Computed values

Q: What does DFT (r2SCAN) give for Ta2Mo3VC3 [P3m1] (on the lattice of Ta2Nb3VC3)?
A: The resistivity from phonons at 300 K (in the basal plane) is 34.01 μΩ cm, the resistivity from phonons at 300 K (along c) is 55.59 μΩ cm, the electron-phonon coupling constant λ is 0.471 and the electrons' mean free path at 300 K is 3.919 nm.

Task: estimate the DFT (r2SCAN) result for MoRh6Sn [P4/mmm] (on the lattice of MoRh6Ga).
Answer: resistivity from phonons at 300 K (in the basal plane) 12.67 μΩ cm, resistivity from phonons at 300 K (along c) 15.70 μΩ cm, electron-phonon coupling constant λ 0.320 and electrons' mean free path at 300 K 7.743 nm

Task: estimate the DFT (r2SCAN) result for Ni2PdSn [P4/mmm, #123] (remark: doubtful).
Answer: resistivity from phonons at 300 K (in the basal plane) 44.27 μΩ cm, resistivity from phonons at 300 K (along c) 38.74 μΩ cm, electron-phonon coupling constant λ 0.109 and electrons' mean free path at 300 K 11.85 nm

Q: What does DFT-PBEsol give for N6TiW5 [P-6m2, #187]?
A: The resistivity from phonons at 300 K (in the basal plane) is 47.92 μΩ cm, the resistivity from phonons at 300 K (along c) is 191.8 μΩ cm, the electron-phonon coupling constant λ is 1.292 and the electrons' mean free path at 300 K is 1.822 nm.

Q: What does DFT (r2SCAN) give for BaAg5 [P6/mmm]?
A: The resistivity from phonons at 300 K (in the basal plane) is 36.21 μΩ cm, the resistivity from phonons at 300 K (along c) is 12.14 μΩ cm, the electron-phonon coupling constant λ is 0.535 and the electrons' mean free path at 300 K is 7.421 nm.

Q: What does DFT-PBEsol give for CaIrTa [P4/nmm, #129] (on the lattice of CaHfIr)?
A: The resistivity from phonons at 300 K (in the basal plane) is 11.32 μΩ cm, the resistivity from phonons at 300 K (along c) is 69.31 μΩ cm, the electron-phonon coupling constant λ is 0.206 and the electrons' mean free path at 300 K is 10.74 nm.

Q: What does DFT (r2SCAN) give for Al3Ca3Ge2Pd [P-62m, #189]?
A: The resistivity from phonons at 300 K (in the basal plane) is 30.92 μΩ cm, the resistivity from phonons at 300 K (along c) is 43.64 μΩ cm, the electron-phonon coupling constant λ is 0.339 and the electrons' mean free path at 300 K is 8.938 nm.

Q: What does DFT (r2SCAN) give for AuPd2Zr [I4/mmm, #139]?
A: The resistivity from phonons at 300 K (in the basal plane) is 9.596 μΩ cm, the resistivity from phonons at 300 K (along c) is 11.33 μΩ cm, the electron-phonon coupling constant λ is 0.173 and the electrons' mean free path at 300 K is 16.03 nm.